formula, system, method, remark, result
isolated neutral V–Ni atom pair, "state: lowest found, ratio: interaction energy / unscreened nuclear repulsion energy", scalar-relativistic r2SCAN, not checked against measurements, screening function (0.5 Å apart) 0.0593; screening function (0.6 Å apart) 0.0362; screening function (0.7 Å apart) 0.0230
isolated neutral Sr–Hg atom pair, "state: lowest found, ratio: interaction energy / unscreened nuclear repulsion energy", scalar-relativistic r2SCAN, not checked against measurements, screening function (1.4 Å apart) 0.00163; screening function (1.5 Å apart) 0.00121; screening function (1.6 Å apart) 0.000904; screening function (1.8 Å apart) 0.000525; screening function (2 Å apart) 0.000306; screening function (2.2 Å apart) 0.000180
isolated neutral Cr–Ru atom pair, "state: lowest found, ratio: interaction energy / unscreened nuclear repulsion energy", scalar-relativistic r2SCAN, not checked against measurements, screening function (0.6 Å apart) 0.0383; screening function (0.7 Å apart) 0.0244; screening function (0.8 Å apart) 0.0155; screening function (0.9 Å apart) 0.0100; screening function (1 Å apart) 0.00652; screening function (1.1 Å apart) 0.00417
isolated neutral Ti–Kr atom pair, "state: lowest found, ratio: interaction energy / unscreened nuclear repulsion energy", scalar-relativistic r2SCAN, not checked against measurements; r2SCAN's free Ti atom has a configuration that isn't the lowest in CCSD(T), screening function (2.6 Å apart) 5.13e-05; screening function (2.8 Å apart) 1.97e-05; screening function (3 Å apart) 4.68e-06
isolated neutral P–Cd atom pair, "state: lowest found, ratio: interaction energy / unscreened nuclear repulsion energy", scalar-relativistic r2SCAN, not checked against measurements, screening function (1.2 Å apart) 0.00529; screening function (1.3 Å apart) 0.00379; screening function (1.4 Å apart) 0.00271; screening function (1.5 Å apart) 0.00192; screening function (1.6 Å apart) 0.00133; screening function (1.8 Å apart) 0.000570
isolated neutral Mg–Zn atom pair, "state: lowest found, ratio: interaction energy / unscreened nuclear repulsion energy", scalar-relativistic r2SCAN, not checked against measurements, screening function (1.8 Å apart) 0.00139; screening function (2 Å apart) 0.000813; screening function (2.2 Å apart) 0.000440; screening function (2.4 Å apart) 0.000210; screening function (2.6 Å apart) 7.32e-05; screening function (2.8 Å apart) -2.45e-06
isolated neutral Ca–Tc atom pair, "state: lowest found, ratio: interaction energy / unscreened nuclear repulsion energy", scalar-relativistic r2SCAN, not checked against measurements, screening function (0.6 Å apart) 0.0421; screening function (0.7 Å apart) 0.0294; screening function (0.8 Å apart) 0.0198
an isolated pair of neutral N and In atoms, "lowest electronic state found, the interaction energy over the bare nuclei's repulsion", scalar-relativistic r2SCAN, not checked against measurements, screening function (0.45 Å apart) 0.0880; screening function (0.5 Å apart) 0.0724; screening function (0.6 Å apart) 0.0482; screening function (0.7 Å apart) 0.0323; screening function (0.8 Å apart) 0.0221; screening function (0.9 Å apart) 0.0153
an isolated pair of neutral Mg and Cl atoms, "lowest electronic state found, the interaction energy over the bare nuclei's repulsion", scalar-relativistic r2SCAN, not checked against measurements, screening function (1.5 Å apart) 0.00264; screening function (1.6 Å apart) 0.000972; screening function (1.8 Å apart) -0.00116; screening function (2 Å apart) -0.00224
isolated neutral Be–Hg atom pair, "state: lowest found, ratio: interaction energy / unscreened nuclear repulsion energy", scalar-relativistic r2SCAN, not checked against measurements, screening function (1 Å apart) 0.0103; screening function (1.1 Å apart) 0.00741; screening function (1.2 Å apart) 0.00539; screening function (1.3 Å apart) 0.00393; screening function (1.4 Å apart) 0.00287; screening function (1.5 Å apart) 0.00209
an isolated pair of neutral I and Hg atoms, "lowest electronic state found, the interaction energy over the bare nuclei's repulsion", scalar-relativistic r2SCAN, not checked against measurements, screening function (1.5 Å apart) 0.00103; screening function (1.6 Å apart) 0.000726; screening function (1.8 Å apart) 0.000342; screening function (2 Å apart) 0.000141; screening function (2.2 Å apart) 3.79e-05; screening function (2.4 Å apart) -1.11e-05
isolated neutral Ne–Se atom pair, "state: lowest found, ratio: interaction energy / unscreened nuclear repulsion energy", scalar-relativistic r2SCAN, not checked against measurements, screening function (1.6 Å apart) 0.00145; screening function (1.8 Å apart) 0.000978; screening function (2 Å apart) 0.000630; screening function (2.2 Å apart) 0.000337; screening function (2.4 Å apart) 0.000172; screening function (2.6 Å apart) 8.18e-05
isolated neutral Be–Ti atom pair, "state: lowest found, ratio: interaction energy / unscreened nuclear repulsion energy", scalar-relativistic r2SCAN, not checked against measurements, screening function (0.07 Å apart) 0.617; screening function (0.1 Å apart) 0.521; screening function (0.125 Å apart) 0.459; screening function (0.15 Å apart) 0.408; screening function (0.2 Å apart) 0.327; screening function (0.25 Å apart) 0.261
isolated neutral Rb–Ag atom pair, "state: lowest found, ratio: interaction energy / unscreened nuclear repulsion energy", scalar-relativistic r2SCAN, not checked against measurements, screening function (0.3 Å apart) 0.125; screening function (0.35 Å apart) 0.0988; screening function (0.4 Å apart) 0.0801; screening function (0.45 Å apart) 0.0634; screening function (0.5 Å apart) 0.0508; screening function (0.6 Å apart) 0.0344
isolated neutral Zn–Sn atom pair, "state: lowest found, ratio: interaction energy / unscreened nuclear repulsion energy", scalar-relativistic r2SCAN, not checked against measurements, screening function (2.2 Å apart) -2.83e-05; screening function (2.4 Å apart) -8.42e-05
an isolated pair of neutral Ba and La atoms, "lowest electronic state found, the interaction energy over the bare nuclei's repulsion", scalar-relativistic r2SCAN, not checked against measurements; r2SCAN's free La atom has a configuration that isn't the lowest in CCSD(T), screening function (2 Å apart) 0.000375; screening function (2.2 Å apart) 0.000151; screening function (2.4 Å apart) 3.34e-05; screening function (2.6 Å apart) -2.59e-05; screening function (2.8 Å apart) -6.33e-05
isolated neutral P–Ir atom pair, "state: lowest found, ratio: interaction energy / unscreened nuclear repulsion energy", scalar-relativistic r2SCAN, not checked against measurements, screening function (0.25 Å apart) 0.161; screening function (0.3 Å apart) 0.123; screening function (0.35 Å apart) 0.0963; screening function (0.4 Å apart) 0.0764; screening function (0.45 Å apart) 0.0609; screening function (0.5 Å apart) 0.0488
isolated neutral He–Na atom pair, "state: lowest found, ratio: interaction energy / unscreened nuclear repulsion energy", scalar-relativistic r2SCAN, not checked against measurements, screening function (2 Å apart) 0.00208; screening function (2.2 Å apart) 0.00162; screening function (2.4 Å apart) 0.00131; screening function (2.6 Å apart) 0.00107; screening function (2.8 Å apart) 0.000863; screening function (3 Å apart) 0.000680
isolated neutral Mo–Xe atom pair, "state: lowest found, ratio: interaction energy / unscreened nuclear repulsion energy", scalar-relativistic r2SCAN, not checked against measurements, screening function (0.35 Å apart) 0.0928; screening function (0.4 Å apart) 0.0730; screening function (0.45 Å apart) 0.0592; screening function (0.5 Å apart) 0.0490; screening function (0.6 Å apart) 0.0338; screening function (0.7 Å apart) 0.0229
isolated neutral Zr–Os atom pair, "state: lowest found, ratio: interaction energy / unscreened nuclear repulsion energy", scalar-relativistic r2SCAN, "not checked against measurements; r2SCAN's free Zr atom has a configuration that isn't the lowest in CCSD(T); lacks spin-orbit coupling, which matters here", screening function (1.1 Å apart) 0.00332; screening function (1.2 Å apart) 0.00214; screening function (1.3 Å apart) 0.00132; screening function (1.4 Å apart) 0.000753; screening function (1.5 Å apart) 0.000367; screening function (1.6 Å apart) 0.000108
isolated neutral I–Pt atom pair, "state: lowest found, ratio: interaction energy / unscreened nuclear repulsion energy", scalar-relativistic r2SCAN, "not checked against measurements; lacks spin-orbit coupling, which matters here", screening function (1.2 Å apart) 0.00274; screening function (1.3 Å apart) 0.00189; screening function (1.4 Å apart) 0.00128; screening function (1.5 Å apart) 0.000844; screening function (1.6 Å apart) 0.000536; screening function (1.8 Å apart) 0.000163
isolated neutral Mg–Pd atom pair, "state: lowest found, ratio: interaction energy / unscreened nuclear repulsion energy", scalar-relativistic r2SCAN, not checked against measurements, screening function (1.1 Å apart) 0.00808; screening function (1.2 Å apart) 0.00547; screening function (1.3 Å apart) 0.00364; screening function (1.4 Å apart) 0.00237; screening function (1.5 Å apart) 0.00148; screening function (1.6 Å apart) 0.000850
isolated neutral S–Tl atom pair, "state: lowest found, ratio: interaction energy / unscreened nuclear repulsion energy", scalar-relativistic r2SCAN, "not checked against measurements; lacks spin-orbit coupling, which matters here", screening function (1.6 Å apart) 0.000738; screening function (1.8 Å apart) 0.000116; screening function (2 Å apart) -0.000197; screening function (2.2 Å apart) -0.000337
isolated neutral Cl–As atom pair, "state: lowest found, ratio: interaction energy / unscreened nuclear repulsion energy", scalar-relativistic r2SCAN, not checked against measurements, screening function (0.2 Å apart) 0.260; screening function (0.25 Å apart) 0.199; screening function (0.3 Å apart) 0.155; screening function (0.35 Å apart) 0.123; screening function (0.4 Å apart) 0.100; screening function (0.45 Å apart) 0.0831
isolated neutral O–W atom pair, "state: lowest found, ratio: interaction energy / unscreened nuclear repulsion energy", scalar-relativistic r2SCAN, "not checked against measurements; lacks spin-orbit coupling, which matters here", screening function (0.8 Å apart) 0.0136; screening function (0.9 Å apart) 0.00851; screening function (1 Å apart) 0.00518; screening function (1.1 Å apart) 0.00286; screening function (1.2 Å apart) 0.00124; screening function (1.3 Å apart) 0.000139
isolated neutral Cl–Rh atom pair, "state: lowest found, ratio: interaction energy / unscreened nuclear repulsion energy", scalar-relativistic r2SCAN, not checked against measurements, screening function (0.6 Å apart) 0.0432; screening function (0.7 Å apart) 0.0305; screening function (0.8 Å apart) 0.0210; screening function (0.9 Å apart) 0.0141; screening function (1 Å apart) 0.00943; screening function (1.1 Å apart) 0.00635
an isolated pair of neutral F and Na atoms, "lowest electronic state found, the interaction energy over the bare nuclei's repulsion", scalar-relativistic r2SCAN, not checked against measurements, screening function (0.8 Å apart) 0.0329; screening function (0.9 Å apart) 0.0261; screening function (1 Å apart) 0.0190; screening function (1.1 Å apart) 0.0124; screening function (1.2 Å apart) 0.00672; screening function (1.3 Å apart) 0.00248
an isolated pair of neutral C and Al atoms, "lowest electronic state found, the interaction energy over the bare nuclei's repulsion", scalar-relativistic r2SCAN, not checked against measurements, screening function (0.07 Å apart) 0.633; screening function (0.1 Å apart) 0.537; screening function (0.125 Å apart) 0.472; screening function (0.15 Å apart) 0.418; screening function (0.2 Å apart) 0.338; screening function (0.25 Å apart) 0.280
isolated neutral Te–Ba atom pair, "state: lowest found, ratio: interaction energy / unscreened nuclear repulsion energy", scalar-relativistic r2SCAN, not checked against measurements, screening function (2.4 Å apart) -0.000105; screening function (2.6 Å apart) -0.000207
isolated neutral V–Re atom pair, "state: lowest found, ratio: interaction energy / unscreened nuclear repulsion energy", scalar-relativistic r2SCAN, "not checked against measurements; r2SCAN's free V atom has a configuration that isn't the lowest in CCSD(T); lacks spin-orbit coupling, which matters here", screening function (1.6 Å apart) -6.28e-05; screening function (1.8 Å apart) -0.000226
isolated neutral Be–Re atom pair, "state: lowest found, ratio: interaction energy / unscreened nuclear repulsion energy", scalar-relativistic r2SCAN, not checked against measurements, screening function (0.15 Å apart) 0.306; screening function (0.2 Å apart) 0.225; screening function (0.25 Å apart) 0.171; screening function (0.3 Å apart) 0.134; screening function (0.35 Å apart) 0.107; screening function (0.4 Å apart) 0.0851
isolated neutral He–Tc atom pair, "state: lowest found, ratio: interaction energy / unscreened nuclear repulsion energy", scalar-relativistic r2SCAN, not checked against measurements; r2SCAN's free Tc atom has a configuration that isn't the lowest in CCSD(T), screening function (0.6 Å apart) 0.0572; screening function (0.7 Å apart) 0.0396; screening function (0.8 Å apart) 0.0278; screening function (0.9 Å apart) 0.0196; screening function (1 Å apart) 0.0137; screening function (1.1 Å apart) 0.00950